First-principles data

Sc6WSb2 (space group P31m), neutral Sc vacancy (11-fold site), 27-atom cell, from the pure elements; DFT (PBEsol); formation energy E_f: 2.72 eV
BaBr₂ (space group P31m, trigonal), neutral hydrogen at an interstitial site, supercell of 27 atoms; r2SCAN meta-GGA; total spin moment m_s of the cell: 1 Bohr magnetons; largest local spin magnetic moment μ_spin: 0.264 Bohr magnetons
(112̄0)-oriented V₄ZnAlC₂ surface (space group P6̄m2, hexagonal), 5.8 Å slab; HSE06 hybrid DFT; work function Φ: 3.58 eV
WC-type ZrSe (space group P-6m2); DFT (PBEsol); bulk modulus B: 131 GPa
GaBPAs (space group R3m, rhombohedral), zinc substitutional on gallium, 1 in every 7, with -1.2% equibiaxial strain parallel to (0001) in the ordered crystal's frame; HSE06 hybrid DFT; calculated largest E_g near the Fermi energy: 1.030 eV; calculated energy separation between the highest filled and lowest empty states: 0.000 eV
(010)-oriented Ni₃Sn₂Sb₂ surface (space group Cm, monoclinic), 4.0 Å slab; GAM; calculated bandgap: 0.00 eV
(112̄0)-oriented GaB₂P₂Sb surface (space group P3m1, trigonal), 3.6 Å slab; DFT (PBEsol); calculated bandgap: 1.25 eV
LiNi₂Si (space group Fm3̄m, cubic), gallium substitutional on silicon, on 1 of 8 sublattice sites; DFT (PBEsol); substitutional energy: 0.80 eV
RuAgO3 (space group Pmmm), neutral H interstitial, 30-atom cell, from the pure elements; HSE06 hybrid DFT (remark: doubtful: it includes the strain energy of another functional's geometry); formation energy E_f: -0.55 eV
CdPd₃O₄ (space group Pm3̄n, cubic), neutral vacancy on the palladium sublattice, supercell of 32 atoms; HSE06 hybrid DFT; density of states within about 0.4 eV of the Fermi energy: 0.189 states/eV per atom
BaInSnH (space group P3m1, trigonal), gallium substitutional on indium, x_Ga = 11.1%; HSE06 hybrid DFT; lattice parameter a: 4.742 angstrom; length of lattice vector c: 5.441 angstrom; d_avg (doped site to nearest atom): 1.726 angstrom; relative variation of the volume per atom: -0.975 %
zinc-blende InSb (space group F-43m); r2SCAN meta-GGA; bulk modulus B: 43 GPa [experimental value: bulk modulus 47.4 GPa (zincblende)]
CdSn₃Te₄ (space group Pm3̄m, cubic); LAK; heat of formation: -0.21 eV atom⁻¹
(100)-oriented HfGaAl surface (space group P4/nmm, tetragonal), 5.8 Å slab; HSE06 hybrid DFT (remark: doubtful: it includes the strain energy of another functional's geometry); surface energy per unit area: 1.78 J m⁻²
Sc2CoSi2 (space group C2/m), Bi substituting for Si (next to 1 Co, 7 Sc and 1 Si), 25% Bi; HSEsol; density of states within about 0.4 eV of the Fermi energy: 0.399 states/eV per atom
(110)-oriented Cs₂TiF₆ surface (space group Fm3̄m, cubic), 9.5 Å slab; optB88-vdW; calculated smallest valence-to-conduction band gap at the same k-point: 4.820 eV